- palladium platinum telluride (PdPtTe₂) (Pmmm, #47): DFT-PBEsol minimum optical phonon frequency ω_min at the Γ point (imaginary modes negative) 74.07 cm-1